Calculated properties

When atomic H adsorbed on Mo(110) precovered with 2.3 (EtCp) per nm² (1.75 nm² cell) is calculated with r2SCAN+rVV10//rev-vdW-DF2 (remark: the same calculation in rev-vdW-DF2 missed its lab check on clean surfaces), the formation energy relative to H2(g) is -0.87 eV.

We ran r²SCAN on a native O interstitial next to Y-site Si in cubic Y2O3 (charge -1, C1 symmetry, local vibrational mode: the 4th highest of 5 found about its light atoms) and found that its fraction of the mode's kinetic energy on one O atom 1.66 Å from the defect Si atom is 0.39, its kinetic energy distribution (KED) fraction for the more strongly contributing of 2 O atoms located 1.65 Å from the defect Si is 0.29, its fractional contribution to the mode's kinetic energy from the smaller contributor of 2 oxygen atoms 1.65 Å from the defect's silicon is 0.17 and its kinetic energy distribution (KED) fraction for the Si atom in the defect is 0.12.

When Hf-site Lu next to O-site C in monoclinic HfO2 (P21/c) (charge 0, spin 1/2, on the O site with 3 Hf at a mean 2.08 Å, about C1 symmetry, nucleus: Hf with 6 O at 2.07 to 2.27 Å and 1 C at 2.22 Å, 2.22 Å from the atom with the most spin) is calculated with HSE06, the N↑ − N↓ in the atom's Voronoi cell is 0.014 electrons and the d-orbital spin population in the atom's PAW sphere is 0.008 electrons.

We ran r²SCAN on an O atom (bonded to 3 Ga at 1.86 to 1.93 Å) in amorphous Ga-Zn oxide (Ga:Zn = 5:1) (defect-free, quenched sample 3) (remark: such values missed their lab check; a learned potential made the glass) and found that its C_Q(¹⁷O) is 5.70 MHz and its asymmetry parameter η of the electric field gradient tensor is 0.22.

We ran PBEsol on HSE06 geometries on Be on Si's site next to N on C's site in 4H-SiC (P63mc) (4H polytype, charge 0, spin 1/2, on the hexagonal site of C and the hexagonal site of Si, about Cs symmetry, nucleus: C with 4 Si at 1.89 to 1.91 Å, 2.98 Å from the atom with the most spin, mean of 2 alike) and found that its A_iso(¹³C) is 7.36 MHz, its ¹³C anisotropic hyperfine parameter b (A∥ = a + 2b) is 6.12 MHz and its N↑ − N↓ in the atom's Voronoi cell is 0.056 electrons.

We ran DD-PBE0 on HSE06 geometries on La on Zr's site next to W on Hf's site in HfZrO4 (Pc) (polar orthorhombic phase, Hf and Zr in alternate (001) planes, charge 0, spin 1/2, about C1 symmetry, nucleus: Zr with 7 O at 2.03 to 2.26 Å, 3.46 Å from the atom with the most spin) (remark: hardly checked against measurements for such a metal; the isotropic part is numerically unsure by about 3 MHz; the isotropic part lacks core polarization) and found that its isotropic hyperfine parameter a for zirconium-91 is -8.35 MHz.

When gaseous SnCl(OH)2 (name: chlorodihydroxotin) is calculated with G0W0@ωB97X-D3(BJ)//ωB97X-D3(BJ) (remark: not checked against measurements), the vertical ionization energy from occupied level 13 (counted from the HOMO, degenerate levels as one) is 24.8 eV, the vertical ionization energy from occupied level 14 (counted from the HOMO, degenerate levels as one) is 30.5 eV and the vertical ionization energy from occupied level 15 (counted from the HOMO, degenerate levels as one) is 30.9 eV.

We ran DD-PBE0 on HSE06 geometries on H at an interstitial site next to Al-site Zn in AlN (charge +1, spin 1/2, about Cs symmetry, nucleus: Zn with 1 H at 1.85 Å, 3 N at 1.89 to 2.04 Å and 2 Al at 2.62 to 2.63 Å, part of the defect, 2.04 Å from the atom with the most spin) (remark: the isotropic part lacks core polarization) and found that its ⁶⁷Zn isotropic hyperfine interaction A_iso is -82.0 MHz and its axial component (A∥ − A_iso)/2 of the ⁶⁷Zn hyperfine tensor is 9.39 MHz.

When the band of the rock of CH3 bonded to C (mixed with the N-C stretch of CH2 bonded to C and N; C-C stretch of CH3 bonded to C; the 2nd highest in wavenumber of 3 such; one mode per cell) at the reacting site after the step Hf(NEtMe)4 → Hf(NEtMe)3* + NEtMe* on adsorbate-free Ge(100) with tilted dimers in a p(2×2) arrangement (1.3 nm² cell) is calculated with r2SCAN+rVV10 (remark: the product may have lower forms), the ν̃_harm is 890 cm^-1 and the harmonic vibrational frequency upon H-to-D isotopic substitution is 722 cm^-1.

We ran r2SCAN+rVV10 + harmonic transition-state theory on rescaled r2SCAN geometries and vibrations on N diffusing interstitially in NiSi2 (Fm-3m) (remark: not checked against measurements) and found that its base-10 logarithm of the diffusivity D (m²/s) at 100 °C is -11.0, its base-10 logarithm of the diffusivity D (m²/s) at 400 °C is -8.8, its base-10 logarithm of the diffusivity D (m²/s) at 800 °C is -8.1, its Arrhenius activation energy Ea of diffusion at 400 °C is 0.32 eV and its base-10 logarithm of the Arrhenius prefactor for diffusion in m²/s at 400 °C is -6.4.

We ran TASK on oxygen interstitial near the heterointerface of an amorphous Al2O3 film on amorphous SiO2 (3.4 Å into the amorphous Al2O3 from interface 1, bonded to 1 O + 1 Si at charge +1, bonded to 2 Si at charge -2) (remark: one site in one model; includes a wider rearrangement of the stack; the defect moves or rebonds away from this site; not converged with the cell's size; an unsure charge correction; its depth differs with its charge; the same calculation in HSE06 missed its lab check) and found that its effective electron correlation energy, U_eff, of the defect in charge state -1 is -3.43 eV.

We ran RPBE//r2SCAN+rVV10 on the removal of one surface atom as H2O(g) on bare TiO2-terminated tetragonal SrTiO3(001) after adsorption of 2.5 HCl per nm² (1.21 nm² cell) (remark: not checked against measurements; an upper bound) and found that its lowest removal energy found among the sites, with any ligands supplied by the surface is 0.89 eV.

We ran r²SCAN on Al on Si's site next to Si on N's site in beta-Si3N4 (P63/m) (on the N site with 3 Si neighbours at a mean 1.74 Å, net spin 1 μB at charge -1 and 0 μB at charge -2) (remark: one charge is never the lowest (negative U); the pair isn't bound at some charges; such values missed their lab check) and found that its energy released on relaxing charge state -1 from the equilibrium geometry of charge state -2 to its own is 0.98 eV, its Huang–Rhys factor S for relaxation in charge state -1 from the geometry of charge state -2 is 24, its effective phonon energy ħΩ in charge state -1, along the -1/-2 configuration coordinate is 35 meV, its energy released on relaxing charge state -2 from the equilibrium geometry of charge state -1 to its own is 1.00 eV, its Huang–Rhys factor S for relaxation in charge state -2 from the geometry of charge state -1 is 23 and its effective phonon energy ħΩ in charge state -2, along the -1/-2 configuration coordinate is 37 meV.

When the reaction Cu(P(CH3)3)Cp(g) + 5/18 Al(C2H5)3(g) → Cu(s) + 5/18 Al(C2H5)2Cp(g) + 5/6 CpH(g) + P(CH3)3(g) is calculated with rev-vdW-DF2 (remark: this method missed its lab check, putting depositions too far uphill), the electronic energy of reaction is -0.18 eV, the reaction Gibbs energy at 200 °C with all gaseous species at partial pressures of 1 bar is -0.72 eV, the reaction Gibbs energy at 300 °C with all gaseous species at partial pressures of 1 bar is -0.81 eV and the reaction Gibbs energy at 400 °C with all gaseous species at partial pressures of 1 bar is -0.91 eV.

We ran HSE06 ΔSCF on r2SCAN+rVV10 geometries on an O atom (bonded to H and C, and to Ga of the surface) of intact adsorbed MeOH on bare, unpassivated (110) In0.5Ga0.5As (coverage 0.69 per nm²) (remark: not checked against measurements; the alloy is an ordered stand-in) and found that its O 1s core-level shift relative to O bonded to H and C in gas-phase methanol is -0.75 eV.

When CH3O adsorbed on Ir(111) precovered with hexafluoroacetylacetonate at 1.9 per nm² (1.61 nm² cell, hfac: hexafluoroacetylacetonate) is calculated with optB88-vdW//rev-vdW-DF2 (remark: the same calculation in rev-vdW-DF2 missed its lab check on clean surfaces; the clean surface's cell may differ in width), the ΔΔE_ads vs. clean surface (positive = weaker binding) is -0.11 eV.